Calculated properties

Compound & Case & Theory & Remark & E$_{pot}$ relative to the resting slab plus the isolated projectile [eV] \\
\hline
fluorinated monoclinic HfO2(-111), with 18.3 F per nm², after 4.6 exchanges per nm² of O for 2 F & one impact of a neutral 50 eV Ar atom, incident along the normal, on a line that passes 0.85 Å from F 2.1 Å below the top and 1.61 Å from Hf 2.9 Å below the top, slab at 0 K, at the moment of the greatest force on the projectile & DFT (r2SCAN) & not checked against measurements; one trajectory, not a mean & 12.45 \\
TiN(111), with a full layer of O in the places of the next N & one impact of a neutral 25 eV Ar atom, incident along the normal, on a line that passes 0.46 Å from O 0.9 Å above the top and 1.34 Å from Ti at the top, slab at 0 K, at the moment of the greatest force on the projectile & PBEsol on r2SCAN geometries & not checked against measurements; one trajectory, not a mean & 9.14 \\
Si(100)-(2×1), with one H on each dimer atom, after adding 5.1 HCl per nm² & one impact of a neutral 25 eV Ar atom, incident along the normal, aimed at a point 0.1 Å from the highest Si atom, on a line that passes 1.65 Å from Cl 1.1 Å above the top and 0.10 Å from Si at the top, slab at 0 K, at the moment of the greatest force on the projectile & DFT (r2SCAN) & not checked against measurements; one trajectory, not a mean & 13.26 \\